DFT results

Compound & Case & Functional & Remark & Result \\
\hline
monoclinic hafnium(IV) oxide & Nb–F complex (Nb_{Hf}–F_{O}), charge -1, spin 1/2, on the O site with 3 Hf at a mean 2.08 Å, about C1 symmetry, nucleus: Hf with 7 O at 2.01 to 2.29 Å, 4.01 Å from the atom with the most spin & r2SCAN on HSE06 geometries & hardly checked against measurements for such a metal; this charge is never the stable one; the isotropic part lacks core polarization & isotropic ¹⁷⁷Hf hyperfine coupling a 6.10 MHz; axial ¹⁷⁷Hf hyperfine coupling b (A∥ = a + 2b) 0.19 MHz \\
tetragonal strontium titanium trioxide & Ni dopant on a Ti site, charge 0, atom: Sr with 12 O at 2.68 to 2.87 Å and 1 Ni at 3.33 Å, 3.3 Å from the defect & r2SCAN ΔSCF & such values missed their lab check, which had only other elements & core-level Sr 3d binding-energy shift (relative to the perfect crystal) -0.08 eV; initial-state part of the Sr 3d shift (relative to the perfect crystal) -0.07 eV; final-state (screening) part of the Sr 3d shift (relative to the perfect crystal) -0.01 eV \\
clean GaN(101̄0) slab & F atom (bonded to Si, and to Ga of the surface; F-Si 1.76 Å, F-surface Ga 2.04 Å) of intact adsorbed SiF4, adsorbed at an areal density of 1.01/nm² & HSE06 ΔSCF on r2SCAN+rVV10 geometries & its lab check passed, but had no case like this; partly dissociated, with a bond stretched by over 18% & core-level F 1s binding energy (from the vacuum level of the adsorbate-free surface, calibrated to one measured line) 691.09 eV \\
unmodified platinum (111) & ordered monolayer of the phosphonic acid C11H25O3P (R-PO(OH)2 → RPO3H* + ½ H2, R = undecyl), areal density 5 nm⁻², 1-molecule supercell & optB88-vdW on rev-vdW-DF2 geometries & not checked against measurements; includes a rearrangement of the surface & reaction energy per molecule (from the uncoated surface and the gas, negative if favourable) -2.16 eV \\
bare MgO(100) & ordered monolayer of the amine C4H11N (R-NH2 → RNH2*, R = butyl), 4.55 molecules per nm², 2 per cell & optB88-vdW on rev-vdW-DF2 geometries & not checked against measurements & reaction energy per molecule (from the uncoated surface and the gas, negative if favourable) -1.07 eV \\
single Zn atom adsorbed on monolayer 1T-ZrS₂ & - & transition-state theory on PBEsol with r2SCAN+rVV10's prefactor & the same calculation in r2SCAN+rVV10 missed its lab check on barriers & rate per path of hopping in the easiest direction (25 °C) 25000 s⁻¹; rate per path of hopping in the easiest direction (100 °C) 1.3e+06 s⁻¹; rate per path of hopping in the easiest direction (250 °C) 1.2e+08 s⁻¹; rate per path of hopping in the easiest direction (400 °C) 1.4e+09 s⁻¹ \\
zinc-blende ZnSe & Ge dopant on a Se site, μi = μi(pure element) for every species & DFT-HSE06 & not checked against measurements & formation energy with Fermi level at valence band top (charge +4) 2.43 eV \\
amorphous InGaO_x (In/Ga = 1/2) & O atom (bonded to 1 In and 2 Ga; 2.79 Å from the defect) at an O vacancy holding one H (charge -1; as H on metal; the missing O was bonded to 2 In and 1 Ga; nearest metals Ga at 1.6 Å, In at 2.4 Å, In at 2.5 Å, Ga at 3.2 Å and Ga at 3.4 Å) & HSE06 on r2SCAN geometries & such values missed their lab check; a learned potential made the glass; metals trap two of the electrons, and in HSE06 such forms are almost never as stable as charge +1; includes a lasting rearrangement of the glass & quadrupole coupling C_Q of ¹⁷O 5.36 MHz \\